crystal & system & theory & remark & result \\
\hline
bare ruthenium(0001) & reaction AlEt3 → AlEt2* + Et* (AlEt3 = triethylaluminium) at a full inhibitor layer of (dimethylamino)trimethylsilane (bound by SiMe3(NMe2) → SiC5H14N* + ½ H2; 1.9 per nm²), less one molecule per cell,, 1.57 nm² slab cell, gas phase at 10 Pa & transition-state theory on optB88-vdW//r2SCAN+rVV10 & not checked against measurements; with estimated vibrations & Arrhenius activation energy of the reaction from the adsorbed state (250 °C) 0.09 eV; log10 of the rate constant of the reaction from the adsorbed state in s⁻¹ (250 °C) 12.2; log10 of the forward rate per site in s⁻¹, ignoring the reverse reaction (250 °C) 4.3 \\
bare tungsten(110) & reaction MoOF4 → MoF4* + O* at a full inhibitor layer of acetic acid (bound by AcOH → C2H3O2* + ½ H2; 7.4 per nm²), 1.48 nm² slab cell, gas phase at 10 Pa & transition-state theory on rev-vdW-DF2//r2SCAN+rVV10 & not checked against measurements; each molecule is taken to wait as the bound ion; from a constrained structure, not a true saddle; the adsorbed precursor is ionized, so this holds only at about one per cell; the inhibitors move aside, over an unknown barrier; with estimated vibrations & Arrhenius activation energy of the reaction from the adsorbed state (400 °C) 2.83 eV; log10 of the rate constant of the reaction from the adsorbed state in s⁻¹ (400 °C) -10.5; log10 of the forward rate per site in s⁻¹, ignoring the reverse reaction (400 °C) -14.2 \\
pristine (100) surface of TiN & reaction Ru(C6H6)(chd) → Ru(chd)* + C6H6* (Ru(C6H6)(chd) = (benzene)(1,3-cyclohexadiene)ruthenium) at a full inhibitor layer of bis(dimethylamino)dimethylsilane (bound by SiMe2(NMe2)2 → SiC4H12N* + C2H6N*; 1.1 per nm²), 1.78 nm² slab cell, gas phase at 10 Pa & transition-state theory on rev-vdW-DF2//r2SCAN+rVV10 & not checked against measurements; an unconfirmed saddle; its electronic state is in doubt; with estimated vibrations & Arrhenius activation energy of the reaction from the adsorbed state (250 °C) 1.81 eV; log10 of the rate constant of the reaction from the adsorbed state in s⁻¹ (250 °C) -4.4; log10 of the reverse rate constant in s⁻¹ (250 °C) -1.3; log10 of the forward rate per site in s⁻¹, ignoring the reverse reaction (250 °C) -13.3 \\
amorphous Si3N4 with 4.3 NH2 and 4.3 NH per nm² & reaction W(CO)6 → W(CO)5* + CO, 1.16 nm² cell, gas at 10 Pa & transition-state theory on ωB97M-V//r2SCAN+rVV10 & r2SCAN+rVV10 missed its lab check on sticking probabilities; its edge-sharing tetrahedra may be unusually reactive; one patch of a glass that a learned potential made; the slab has a lower form; with estimated vibrations & Arrhenius activation energy of the reaction from the adsorbed state (250 °C) 1.37 eV; log10 of the rate constant of the reaction from the adsorbed state in s⁻¹ (250 °C) -0.9; log10 of the reverse rate constant in s⁻¹ (250 °C) 1.0; log10 of the reaction probability per collision (250 °C) -12.7 \\
amorphous MoO3 with 4.1 OH per nm² (a model of molybdenum's native oxide) & reaction O-H* + MoO2Cl2 → O-MoO2Cl* + HCl at a full inhibitor layer of butylphosphonic acid (bound by BuPO3H2 + OH* → PC4H10O3* + H2O; 3.4 per nm²), less one molecule per cell,, 1.46 nm² cell, gas at 10 Pa & transition-state theory on r2SCAN+rVV10 & not checked against measurements; from a constrained structure, not a true saddle; one patch of a glass that a learned potential made; the products lie above the transition state; the reference layer relaxed to a lower form; with estimated vibrations & Arrhenius activation energy of the reaction from the adsorbed state (400 °C) 0.48 eV; log10 of the prefactor of the reaction from the adsorbed state in s⁻¹ (400 °C) 13.2; log10 of the rate constant of the reaction from the adsorbed state in s⁻¹ (400 °C) 9.6; log10 of the reaction probability per collision (400 °C) -3.6 \\
Cu2O(100) slab with 5.6 bridge-bonded OH per nm² (native Cu oxide model) & reaction O-H* + Ru(tmm)(CO)3 → O-Ru(CO)3(tmm·H)* (Ru(tmm)(CO)3 = tricarbonyl(trimethylenemethane)ruthenium) at a full inhibitor layer of acetylacetone (enol) (bound by Hacac + OH* → C5H7O2* + H2O; 2.8 per nm²), less one molecule per cell,, 1.43 nm² slab cell, gas phase at 10 Pa & transition-state theory on optB88-vdW//r2SCAN+rVV10 & not checked against measurements; with estimated vibrations & Arrhenius activation energy of the reaction from the adsorbed state (250 °C) 1.28 eV; log10 of the rate constant of the reaction from the adsorbed state in s⁻¹ (250 °C) 0.5; log10 of the reverse rate constant in s⁻¹ (250 °C) 6.2; log10 of the forward rate per site in s⁻¹, ignoring the reverse reaction (250 °C) -6.2 \\
AlN(0001) with 0.75 ML NH2 + 0.25 ML NH3 on the surface Al atoms & reaction N-H* + Hf(MeCp)2Me2 → N-Hf(MeCp)2Me* + CH4 (with that N pulled off the surface in the product's settled form, so that the unit has no bond to the surface; Hf(MeCp)2Me2 = dimethylbis(methylcyclopentadienyl)hafnium), 1.00 nm² slab cell, gas phase at 10 Pa & transition-state theory on rev-vdW-DF2//r2SCAN+rVV10 & this method missed its lab check on sticking probabilities; the polar slab has an unscreened field; the saddle covers only part of the step & Arrhenius activation energy of the reaction from the adsorbed state (250 °C) 2.01 eV; log10 of the rate constant of the reaction from the adsorbed state in s⁻¹ (250 °C) -7.9; log10 of the reaction probability per collision (250 °C) -20.1 \\
amorphous HfO2 with 6.7 OH per 100 Å² of surface & reaction [C4H10O3P]H* + HfCp(NMe2)3 → [C4H10O3P]Hf(C5H5)(NMe2)2* + HNMe2 (HfCp(NMe2)3 = (cyclopentadienyl)tris(dimethylamido)hafnium) at a full inhibitor layer of butylphosphonic acid (bound by BuPO3H2 + OH* → PC4H10O3* + H2O; 3.3 per nm²), 1.19 nm² slab cell, gas phase at 10 Pa & transition-state theory on r2SCAN+rVV10 & not checked against measurements; from a constrained structure, not a true saddle; one patch of a glass that a learned potential made; the top may be a constrained point on the way into the layer; with estimated vibrations & Arrhenius activation energy of the reaction from the adsorbed state (250 °C) 0.10 eV; log10 of the prefactor of the reaction from the adsorbed state in s⁻¹ (250 °C) 8.1; log10 of the rate constant of the reaction from the adsorbed state in s⁻¹ (250 °C) 7.1; log10 of the reverse rate constant in s⁻¹ (250 °C) 11.6; log10 of the reaction probability per collision (250 °C) -4.9 \\
amorphous SiO2 with 4.1 OH per 100 Å² of surface & reaction Mo(CO)6 → Mo(CO)5* + CO at a full inhibitor layer of benzotriazole (bound by benzotriazole + OH* → C6H4N3* + H2O; 2.1 per nm²), less one molecule per cell,, 1.45 nm² slab cell, gas phase at 10 Pa & transition-state theory on ωB97M-V//r2SCAN+rVV10 & not checked against measurements; one patch of a glass that a learned potential made; the reference layer relaxed to a lower form; the slab has a lower form; with estimated vibrations & Arrhenius activation energy of the reaction from the adsorbed state (250 °C) 1.25 eV; log10 of the rate constant of the reaction from the adsorbed state in s⁻¹ (250 °C) 0.8; log10 of the reverse rate constant in s⁻¹ (250 °C) 5.7; Arrhenius activation energy of desorption of the gaseous product (250 °C) 0.20 eV; log10 of the rate constant of desorption of the gaseous product in s⁻¹ (250 °C) 11.6; log10 of the reaction probability per collision (250 °C) -10.6 \\
bare copper(110) & reaction Hf(NMe2)4 → C8H23HfN4* + H* (by C-H scission; Hf(NMe2)4 = tetrakis(dimethylamido)hafnium) at a full inhibitor layer of butanethiol (bound by BuSH → C4H9S* + ½ H2; 5.6 per nm²), less one molecule per cell,, 1.08 nm² slab cell, gas phase at 10 Pa & transition-state theory on rev-vdW-DF2//r2SCAN+rVV10 & not checked against measurements; the inhibitors move aside, over an unknown barrier; with estimated vibrations & Arrhenius activation energy of the reaction from the adsorbed state (250 °C) 2.14 eV; log10 of the rate constant of the reaction from the adsorbed state in s⁻¹ (250 °C) -10.7; log10 of the reaction probability per collision (250 °C) -24.5 \\
amorphous WO3 with 4.1 × 10¹⁴ OH/cm² (model of W native oxide) & reaction O-H* + Ru(C6H6)(chd) → O-Ru(C6H6)(chd·H)* (Ru(C6H6)(chd) = (benzene)(1,3-cyclohexadiene)ruthenium), 1.46 nm² slab cell, gas phase at 10 Pa & transition-state theory on HSE06-D3(BJ)//r2SCAN+rVV10 & r2SCAN+rVV10 missed its lab check on sticking probabilities; a lower path may exist; one patch of a glass that a learned potential made; the saddle may be that of another motion & Arrhenius activation energy of the reaction from the adsorbed state (250 °C) 0.04 eV; log10 of the rate constant of the reaction from the adsorbed state in s⁻¹ (250 °C) 12.3; log10 of the reverse rate constant in s⁻¹ (250 °C) 10.5; log10 of the forward rate per site in s⁻¹, ignoring the reverse reaction (250 °C) 4.1 \\
amorphous Ta2O5 with 4.7 OH per 100 Å² of surface & reaction O-H* + Mo(C6H6)2 → O-Mo(C6H6)(C6H6·H)*, 1.27 nm² slab cell, gas phase at 10 Pa & transition-state theory on optB88-vdW//r2SCAN+rVV10 & r2SCAN+rVV10 missed its lab check on sticking probabilities; a lower path may exist; one patch of a glass that a learned potential made; the slab has a lower form & Arrhenius activation energy of the reaction from the adsorbed state (250 °C) 1.07 eV; log10 of the rate constant of the reaction from the adsorbed state in s⁻¹ (250 °C) 1.6; log10 of the reverse rate constant in s⁻¹ (250 °C) 2.3 \\
Si(100)-(2×1), with one H on each dimer atom & reaction Si-H* + SiMe3(NMe2) → Si-SiMe3* + HNMe2 (SiMe3(NMe2) = (dimethylamino)trimethylsilane), 1.18 nm² cell, gas at 10 Pa & transition-state theory on r2SCAN+rVV10 & this method missed its lab check on sticking probabilities & Arrhenius activation energy of the reaction from the adsorbed state (250 °C) 1.36 eV; log10 of the prefactor of the reaction from the adsorbed state in s⁻¹ (250 °C) 11.1; log10 of the rate constant of the reaction from the adsorbed state in s⁻¹ (250 °C) -2.1; log10 of the reverse rate constant in s⁻¹ (250 °C) 0.5; log10 of the reaction probability per collision (250 °C) -15.7 \\
amorphous Al2O3 with 7.2 OH per 100 Å² of surface & reaction [C4H10O3P]* + Ru(tmm)(CO)3 → [C4H10O3P]Ru(tmm)(CO)2* + CO (Ru(tmm)(CO)3 = tricarbonyl(trimethylenemethane)ruthenium) at a full inhibitor layer of butylphosphonic acid (bound by BuPO3H2 + OH* → PC4H10O3* + H2O; 5.4 per nm²), 1.11 nm² slab cell, gas phase at 10 Pa & transition-state theory on r2SCAN+rVV10 & not checked against measurements; from a constrained structure, not a true saddle; one patch of a glass that a learned potential made; the reference layer relaxed to a lower form; the slab has a lower form; with estimated vibrations & Arrhenius activation energy of the reaction from the adsorbed state (250 °C) 3.74 eV; log10 of the prefactor of the reaction from the adsorbed state in s⁻¹ (250 °C) 12.0; log10 of the rate constant of the reaction from the adsorbed state in s⁻¹ (250 °C) -24.0; log10 of the reaction probability per collision (250 °C) -37.2 \\
amorphous Si2N2O (1.7 NH2/nm², 3.4 OH/nm², 3.4 NH/nm²) & reaction O-H* + MoF6 → O-MoF5* + HF, 1.18 nm² slab cell, gas phase at 10 Pa & transition-state theory on rev-vdW-DF2//r2SCAN+rVV10 & this method missed its lab check on sticking probabilities; includes a surface proton's move; its edge-sharing tetrahedra may be unusually reactive; one patch of a glass that a learned potential made; the slab has a lower form & Arrhenius activation energy of the reaction from the adsorbed state (250 °C) 0.66 eV; log10 of the rate constant of the reaction from the adsorbed state in s⁻¹ (250 °C) 6.7 \\
bare Mo(110) & reaction MoO2Cl2 → MoO2Cl* + Cl* at a full inhibitor layer of butylamine (bound by BuNH2 → C4H10N* + ½ H2; 5.9 per nm²), 1.54 nm² cell, gas at 10 Pa & transition-state theory on rev-vdW-DF2//r2SCAN+rVV10 & not checked against measurements; from a constrained structure, not a true saddle; the adsorbed precursor is ionized, so this holds only at about one per cell; the inhibitors move aside, over an unknown barrier; the rate leaves out the wait in a deeper state, so may be far too fast; the top may be a constrained point on the way into the layer; with estimated vibrations & Arrhenius activation energy of the reaction from the adsorbed state (400 °C) 2.40 eV; log10 of the rate constant of the reaction from the adsorbed state in s⁻¹ (400 °C) -5.8 \\